Calculated properties

crystal  space group  case  functional  remark  result
freestanding (100)-oriented antipolar Pbca HfO2 thin film with a thickness of 6 cation layers  -  Miller indices refer to a 10.0 × 5.2 × 5.0 Å cell, 2×1 supercell, clean surfaces  r2SCAN on r2SCAN+rVV10 geometries  not checked against measurements  surface energy (mean of both faces) 1.95 J/m²; energy relative to the bulk monoclinic (P21/c) phase 577.8 meV per cation; energy of the crystal that it was cut from relative to the bulk monoclinic (P21/c) phase 44.1 meV per cation; magnitude of the difference between its faces' vacuum levels 0.00 eV
free-standing (-101) slab of monoclinic (P21/c) Hf0.5Zr0.5O2 with 12 cation layers  -  alternately stacked hafnium and zirconium planes, uncoated  PBEsol on r2SCAN+rVV10 geometries  not checked against measurements  surface energy (mean of both faces) 1.42 J/m²; energy relative to the bulk monoclinic (P21/c) phase 258.1 meV per cation; magnitude of the difference between its faces' vacuum levels 0.01 eV
a free-standing (111) film of 10 cation layers cut from polar orthorhombic (Pca21) ZrO2  -  polar axis c, with 1 × (F⁻ added on the positive face and O replaced by F on the negative face) per 46 Å² cell  r2SCAN on r2SCAN+rVV10 geometries  not checked against measurements  surface energy (mean of both faces, relative to the crystal and free HF and H2O at 0 K) 0.78 J/m²; energy relative to the bulk monoclinic (P21/c) phase and free HF and H2O at 0 K 161.4 meV per cation; energy of the crystal that it was cut from relative to the bulk monoclinic (P21/c) phase 50.0 meV per cation; energy change from the bare film (per pair of charges put on the faces, taking up HF and giving off H2O, negative if favorable) -4.043 eV; vacuum level at the polarization's positive face minus that at its negative face 0.41 eV
WAl5  P6322  (10-12) surface, outer planes as cut: AlW/Al2/Al2/Al2 at depths of 0.0/0.5/1.0/1.5 Å  r2SCAN+rVV10//rev-vdW-DF2  not checked against measurements  surface energy (at mid-range chemical potentials) 2.46 J/m²
a free-standing (001) film of 5 cation layers cut from rutile (P42/mnm) SnO2  -  bare  one-shot HSE06 on r2SCAN+rVV10 orbitals and geometries  not checked against measurements  surface energy (mean of both faces) 2.13 J/m²; energy relative to the bulk rutile (P42/mnm) phase 1198.3 meV per cation
unsupported ultrathin film of alpha-phase Al2O3 (corundum, R-3c) consisting of 6 cation layers parallel to (11-20)  -  NH3 adsorbed on both surfaces at 1 per 36 Å² each, indexed to lattice parameters 4.8, 4.8 and 13.0 Å  PBEsol on r2SCAN+rVV10 geometries  not checked against measurements  surface energy (mean of both faces, relative to the crystal and free NH3 at 0 K) 1.26 J/m²; energy relative to the bulk α (corundum, R-3c) phase and free NH3 at 0 K 233.8 meV per cation; energy change from the bare film (per NH3 taken up, negative if favorable) -1.977 eV
freestanding anatase-phase (I41/amd) TiO2 nanosheet with (101) faces and 5 cation layers  -  zero adsorbate coverage  r2SCAN on r2SCAN+rVV10 geometries  not checked against measurements  surface energy (mean of both faces) 0.68 J/m²; magnitude of the difference between its faces' vacuum levels 0.01 eV